| Compound | Space group | System | Method | Remark | Result |
|---|---|---|---|---|---|
| B3-type AlN with cation-site occupancies of 4.17% Li and 8.33% Si | - | fully relaxed Al42Si4Li2N48 supercell, one special quasi-random structure | r2SCAN | not checked against measurements | ΔE vs. wurtzite (B4) 75.9 meV per formula unit |
| transition state of the gas-phase abstraction WH2Cp2 + F → WHCp2 + HF | - | reaction path with spin multiplicity 2 | ωB97X-D3(BJ) | - | magnitude of the imaginary wavenumber 758 cm⁻¹; bond length d_W–F of the additional bond between the two reacting species 2.69 Å; W-F Mayer bond order (extra bond between the reactants) 0.33; net charge of the first reactant fragment from Hirshfeld population analysis 0.43 e; net unpaired spin population on the atoms from the first reactant 0.84 |
| bixbyite indium(III) oxide | - | (Al(In) + N(O)) complex, charge 0, spin 1/2, on the In site with 6 O at a mean 2.18 Å, about C1 symmetry, nucleus: O with 4 In at 2.16 to 2.21 Å, 2.86 Å from the atom with the most spin | PBEsol on HSE06 geometries | - | Fermi contact hyperfine coupling a_iso of ¹⁷O -6.59 MHz; ¹⁷O dipolar hyperfine coupling T (A∥ = a_iso + 2T) -8.28 MHz; ¹⁷O CQ 0.74 MHz; Voronoi atomic spin population ρ 0.049 electrons |
| clean (10-10) face of ZnO in the wurtzite structure | - | etch step *ZnF + HF(g) → *ZnF-F + H (on 1 O), where F is shared with Zn (HF splitting its H-F bond; once the site has reacted with 1 HF), 1.34 nm² surface cell | RPBE//r²SCAN+rVV10 | not checked against measurements; a barrierless path may exist; a higher saddle may lie on the way; a lower path may exist | activation energy from the adsorbed state 0.68 eV; E(TS) − E(separated reactants) -0.01 eV; Ea (reverse) 0.65 eV |
| interstitial H near the interface of nitrided SiO2 on Si(110) | - | 9.4 Å into the Si from interface 1, bonded to 2 Si at charge +1, bonded to 1 Si at charge -1, Fermi level at the VBM of Si, against H2 molecules | HSE06 | one site in one model; its depth differs with its charge; not checked against measurements | E_form(q = -1) 2.42 eV |
| H/Ge(001)-(2×1), H-covered everywhere but the reaction site | - | reaction SiH2Cl2(g) → SiH2Cl* + Cl* (dissociative adsorption; SiH2Cl goes to the Ge atom and Cl to the Ga atom) at the two atoms of one dimer (bare Ge and bare Ga), 2.56 nm² surface cell | RPBE//r²SCAN+rVV10 | r2SCAN+rVV10 missed its lab check on barriers | activation energy from the adsorbed state 0.33 eV; apparent activation energy (TS relative to the separated reactants) 0.69 eV; energy barrier of the reverse step 1.27 eV; overall reaction barrier, maximum energy rise from any state to a subsequent state 0.69 eV |
| HfO2 in the tetragonal P42/nmc structure with Y replacing 6.25% of the cations, charge-balanced by vacancies on 1.56% of the O sites | - | +2% biaxial strain relative to the polar phase's (001) plane, lowest-energy orientation for this phase, one Hf30Y2O63 SQS cell | PBEsol | the same calculation in r2SCAN+rVV10 missed its lab check; the tetragonal cell is distorted, and is tetragonal only on average | total energy difference with respect to the Pca2_1 ferroelectric film 14.0 meV per formula unit |
| zirconium orthosilicate (ZrSiO4) | I41/amd | (La(Zr) + V(O)) complex, most stable configuration of each charge state | HSE06 | not checked against measurements | defect relaxation volume in charge state -2 at EF = E_VBM 15.0 Å^3; V_rel (q = -2, EF = CBM) 6.2 Å^3 |